Simulation summary

nickeline (NiAs) (P63/mmc) | r²SCAN+SOC (remark: not checked against measurements; the lattice has imaginary phonons at 295 K in one or more functionals) | Fermi surface area summed over both spins 35.8 Å⁻² | mean Fermi velocity 7.59 ×10⁵ m/s | density of states at the Fermi level 0.453 states/(eV atom)
L12 ZrRh3 (Pm-3m) | RPBE (remark: not checked against measurements) | Fermi surface area summed over both spins 41.2 Å⁻² | mean Fermi velocity 5.10 ×10⁵ m/s | density of states at the Fermi level 0.947 states/(eV atom)
TiNi2Cu (Pmmn), with the a axis shorter than b | r²SCAN (remark: not checked against measurements) | Fermi surface area summed over both spins 26.0 Å⁻² | mean Fermi velocity 4.28 ×10⁵ m/s | density of states at the Fermi level 0.503 states/(eV atom)
CaF2-type PtAl2 | r²SCAN (remark: not checked against measurements) | Fermi surface area summed over both spins 37.4 Å⁻² | mean Fermi velocity 11.2 ×10⁵ m/s | density of states at the Fermi level 0.378 states/(eV atom)
Li2PdGa (F-43m) | GGA-PBEsol (remark: not checked against measurements) | Fermi surface area summed over both spins 37.4 Å⁻² | mean Fermi velocity 9.31 ×10⁵ m/s | density of states at the Fermi level 0.357 states/(eV atom)
Ni2Ga3 (P-3m1) | r²SCAN+SOC (remark: not checked against measurements) | Fermi surface area summed over both spins 23.0 Å⁻² | mean Fermi velocity 8.30 ×10⁵ m/s | density of states at the Fermi level 0.266 states/(eV atom)
CaZn2Al2 (I4/mmm) | r²SCAN+SOC (remark: not checked against measurements) | Fermi surface area summed over both spins 26.0 Å⁻² | mean Fermi velocity 9.67 ×10⁵ m/s | density of states at the Fermi level 0.335 states/(eV atom)
Pt2Mo-type VNi2 (Immm) | LAK (remark: not checked against measurements) | Fermi surface area summed over both spins 43.9 Å⁻² | mean Fermi velocity 4.15 ×10⁵ m/s | density of states at the Fermi level 0.804 states/(eV atom)
anti-NiAs-type RhB | HSE06 (remark: not checked against measurements) | Fermi surface area summed over both spins 15.6 Å⁻² | mean Fermi velocity 9.87 ×10⁵ m/s | density of states at the Fermi level 0.103 states/(eV atom)
B2 AgCd | RPBE (remark: not checked against measurements; the lattice has imaginary phonons at 295 K in one or more functionals) | Fermi surface area summed over both spins 32.4 Å⁻² | mean Fermi velocity 15.0 ×10⁵ m/s | density of states at the Fermi level 0.276 states/(eV atom)
ScNi2Si2 (I4/mmm) | GGA-PBEsol (remark: not checked against measurements) | Fermi surface area summed over both spins 34.1 Å⁻² | mean Fermi velocity 4.65 ×10⁵ m/s | density of states at the Fermi level 0.708 states/(eV atom)
LiIrAl2 (Fm-3m) | RPBE (remark: not checked against measurements) | Fermi surface area summed over both spins 35.2 Å⁻² | mean Fermi velocity 8.53 ×10⁵ m/s | density of states at the Fermi level 0.397 states/(eV atom)
YRu2Si2 (I4/mmm) | r²SCAN (remark: not checked against measurements) | Fermi surface area summed over both spins 22.8 Å⁻² | mean Fermi velocity 6.00 ×10⁵ m/s | density of states at the Fermi level 0.414 states/(eV atom)
L1₂-ordered Pt3Ag | GGA-PBEsol (remark: not checked against measurements) | Fermi surface area summed over both spins 45.3 Å⁻² | mean Fermi velocity 5.99 ×10⁵ m/s | density of states at the Fermi level 0.883 states/(eV atom)
hcp Re (P63/mmc) | HSE06 (remark: not checked against measurements; the lattice has imaginary phonons at 295 K in one or more functionals) | Fermi surface area summed over both spins 48.4 Å⁻² | mean Fermi velocity 8.07 ×10⁵ m/s | density of states at the Fermi level 0.591 states/(eV atom)
C15 Al2Ca (Fd-3m) | r²SCAN (remark: not checked against measurements) | Fermi surface area summed over both spins 26.1 Å⁻² | mean Fermi velocity 8.65 ×10⁵ m/s | density of states at the Fermi level 0.409 states/(eV atom)
cubic Laves phase Al2Sc | r²SCAN (remark: not checked against measurements) | Fermi surface area summed over both spins 22.1 Å⁻² | mean Fermi velocity 4.93 ×10⁵ m/s | density of states at the Fermi level 0.561 states/(eV atom)
Pd2Si (P-62m) | r²SCAN+SOC (remark: not checked against measurements) | Fermi surface area summed over both spins 16.3 Å⁻² | mean Fermi velocity 7.66 ×10⁵ m/s | density of states at the Fermi level 0.193 states/(eV atom)
ZrAu3 (Pmmn), with the a axis shorter than b | r²SCAN+SOC (remark: not checked against measurements) | Fermi surface area summed over both spins 20.1 Å⁻² | mean Fermi velocity 5.26 ×10⁵ m/s | density of states at the Fermi level 0.468 states/(eV atom)
HfMo2 (Fd-3m) | HSE06 (remark: not checked against measurements) | Fermi surface area summed over both spins 23.7 Å⁻² | mean Fermi velocity 7.59 ×10⁵ m/s | density of states at the Fermi level 0.386 states/(eV atom)
B2 RuAl | r²SCAN (remark: not checked against measurements) | Fermi surface area summed over both spins 54.9 Å⁻² | mean Fermi velocity 7.31 ×10⁵ m/s | density of states at the Fermi level 0.775 states/(eV atom)
Li2PtGa (F-43m) | GGA-PBEsol (remark: not checked against measurements) | Fermi surface area summed over both spins 35.9 Å⁻² | mean Fermi velocity 9.62 ×10⁵ m/s | density of states at the Fermi level 0.343 states/(eV atom)
V3B2 (P4/mbm) | LAK (remark: not checked against measurements) | Fermi surface area summed over both spins 21.6 Å⁻² | mean Fermi velocity 4.76 ×10⁵ m/s | density of states at the Fermi level 0.297 states/(eV atom)
SrAg5 (P6/mmm) | GGA-PBEsol (remark: not checked against measurements) | Fermi surface area summed over both spins 26.1 Å⁻² | mean Fermi velocity 9.66 ×10⁵ m/s | density of states at the Fermi level 0.370 states/(eV atom)